Q: What does ωB97M-V//r2SCAN+rVV10 give for the reaction Zr(py)2* + 4 F* → ZrF4(py)2(g) (py = pyridine) at the added Zr atom (originally bonded to 6 F) on β-ZrF4(100) decorated with a single ZrF4 unit (1.54 nm² surface cell) (remark: not checked against measurements; a state may be metastable; crowded by its periodic images)?
A: The desorption energy of the etching product is 2.99 eV.

Q: What does RPBE//r2SCAN+rVV10 give for the reaction Ga(CO)2* + 3 F* → Ga vacancy + GaF3(CO)2(g) at a top Ga atom (originally bonded to 3 F and 2 O) on (010) surface of fluorinated β-Ga2O3, 11.6 F atoms/nm² (1.37 nm² surface cell) (remark: not checked against measurements; a state may be metastable; the surface is metastable, as it has a lower form)?
A: The desorption energy of the etching product is 1.16 eV.

Task: estimate the ωB97M-V//r2SCAN+rVV10 result for the reaction MgH* + F* → Mg vacancy + MgHF(g) at a top Mg atom (originally bonded to 5 F) on MgF2(110) (1.58 nm² cell) (remark: not checked against measurements; a state may be metastable).
Answer: desorption energy of the etching product 5.04 eV

Q: What does RPBE//r2SCAN+rVV10 give for the reaction Cu(NH2)* → Cu vacancy + Cu(NH2)(g) at a top Cu atom (originally bonded to 3 Cl) on CuCl(110) (1.60 nm² cell) (remark: not checked against measurements; the whole slab distorted, so it may not be the real surface)?
A: The desorption energy of the etching product is 2.23 eV.

Q: What does RPBE//r2SCAN+rVV10 give for the reaction Zn(OiPr)2* + 2 H* (on O) → Zn vacancy holding 2 H + Zn(OiPr)2(g) at a top Zn atom (originally bonded to 3 O) on adsorbate-free wurtzite ZnO(10-10) (1.34 nm² surface cell) (remark: not checked against measurements)?
A: The desorption energy of the etching product is 1.22 eV.

Q: What does RPBE//r2SCAN+rVV10 give for the reaction In(dmae)3* + 3 H* (on O) → In vacancy holding 3 H + In(dmae)3(g) (dmae = 2-dimethylaminoethoxide) at a top In atom (originally bonded to 5 O) on (111)-oriented bixbyite In2O3 with a clean surface (1.78 nm² surface cell) (remark: not checked against measurements; a state may be metastable; crowded by its periodic images; the last uptake includes an O atom's return to its site)?
A: The desorption energy of the etching product is -0.17 eV.

Q: What does r2SCAN+rVV10 give for the reaction Mg(TMEDA)* + 2 Cl* → Mg vacancy + MgCl2(TMEDA)(g) (TMEDA = tetramethylethylenediamine) at a top Mg atom (originally bonded to 5 Cl) on MgCl2 surface with (10-14) orientation (1.56 nm² surface cell) (remark: not checked against measurements)?
A: The desorption energy of the etching product is 2.61 eV.

Q: What does HSE06-D3(BJ)//r2SCAN+rVV10 give for the reaction CaBr* + F* → Ca vacancy + CaFBr(g) at a top Ca atom (originally bonded to 7 F) on CaF2(111) (1.52 nm² cell) (remark: not checked against measurements)?
A: The desorption energy of the etching product is 6.44 eV.

Task: estimate the HSE06-D3(BJ)//r2SCAN+rVV10 result for the reaction SnCl4* → Sn vacancy + SnCl4(g) at a top Sn atom (originally bonded to 6 F) on SnF4(001) (1.65 nm² cell) (remark: not checked against measurements; a state may be metastable).
Answer: desorption energy of the etching product 1.87 eV

Q: What does HSE06-D3(BJ)//r2SCAN+rVV10 give for the reaction Co(THF)* + 2 Cl* → Co vacancy + CoCl2(THF)(g) at a top Co atom (originally bonded to 5 Cl) on CoCl2 surface with (10-14) orientation (1.49 nm² surface cell) (remark: not checked against measurements)?
A: The desorption energy of the etching product is 2.96 eV.

Task: estimate the ωB97M-V//r2SCAN+rVV10 result for the reaction Al(Me2amd)3* → Al vacancy + Al(Me2amd)3(g) (Me2amd = N,N'-dimethylacetamidinate) at a top Al atom (originally bonded to 2 O and 2 F) on amorphous Al2O3 film surface carrying 7.2 fluorine atoms per nm² (1.11 nm² surface cell) (remark: not checked against measurements; crowded by its periodic images; one patch of a glass that a learned potential made; the surface is metastable, as it has a lower form).
Answer: desorption energy of the etching product 3.20 eV

Q: What does HSE06-D3(BJ)//r2SCAN+rVV10 give for the reaction ZrCl* + 3 F* → Zr vacancy + ZrF3Cl(g) at a top Zr atom (originally bonded to already come out onto the surface, 6.4 Å from its site, and has 6 F) on fluorinated m-ZrO2(-111), F areal density 18.0 × 10¹⁴ cm⁻² (restructured surface, 1.33 nm² supercell) (remark: not checked against measurements; the surface has many rebuilt forms, and lower ones may exist; the surface is metastable, as it has a lower form)?
A: The desorption energy of the etching product is 2.46 eV.

Task: estimate the r2SCAN+rVV10 result for the reaction La(NH3)* + 3 F* → La vacancy + LaF3(NH3)(g) at a top La atom (originally bonded to 9 F) on LaF3 surface with (0001) orientation (1.33 nm² surface cell) (remark: not checked against measurements).
Answer: desorption energy of the etching product 6.29 eV

Q: What does HSE06-D3(BJ)//r2SCAN+rVV10 give for the reaction Zr(OCH3)4* → Zr vacancy + Zr(OCH3)4(g) at a top Zr atom (originally bonded to already come out onto the surface, 6.4 Å from its site, and has 6 F) on fluorinated m-ZrO2(-111), F areal density 18.0 × 10¹⁴ cm⁻² (restructured surface, 1.33 nm² supercell) (remark: not checked against measurements; includes a rearrangement of the surface; the surface has many rebuilt forms, and lower ones may exist; the surface is metastable, as it has a lower form)?
A: The desorption energy of the etching product is 3.75 eV.

Task: estimate the HSE06-D3(BJ)//r2SCAN+rVV10 result for the reaction Sc(PMe3)* + 3 F* → Sc vacancy + ScF3(PMe3)(g) at a top Sc atom (originally bonded to 5 F) on ScF3(100) surface at its five-coordinated site (1.62 nm² surface cell) (remark: not checked against measurements; the vacancy's form may be peculiar to r2SCAN+rVV10).
Answer: desorption energy of the etching product 6.22 eV

Q: What does RPBE//r2SCAN+rVV10 give for the reaction Zn(NMe2)2* → Zn vacancy + Zn(NMe2)2(g) at a top Zn atom (originally bonded to 4 Cl) on (100) facet of δ-ZnCl2 (1.82 nm² surface cell) (remark: not checked against measurements)?
A: The desorption energy of the etching product is 1.25 eV.